Calculated properties

When Sn3ZrS7Te (space group P3m1) is calculated with rVV10+SOC, the density of states within about 0.4 eV of the Fermi level is 0.174 states/eV per atom.
When RuNiPd₈V₂ (space group C2/m) (under uniaxial strain of +0.8% in the [010] direction) is calculated with HSE06, the density of states within about 0.4 eV of the Fermi level is 0.695 states/eV per atom, the energy relative to the unstrained cell is 0.445 meV/atom and the uniaxial stress, positive in tension is 1.199 GPa.